r²SCAN+U gives tetragonal Rb2NaNiF6 [I4/mmm] an electric field gradient Vzz at Rb of 1.56 ×10²¹ V/m², an abs(CQ) for Rb of 5.04 MHz, a highest Rb NQR frequency of 2.52 MHz and an electric field gradient Vzz at Na of -0.89 ×10²¹ V/m².
r²SCAN+rVV10 gives the 197Au Mössbauer parameters of tetragonal LaAuSb2 [I4/mmm] a nuclear quadrupole splitting of Au of -0.40 mm/s, an electric field gradient Vzz at Au of -3.80 ×10²¹ V/m² and an EFG asymmetry parameter η at the Au site of 0.00.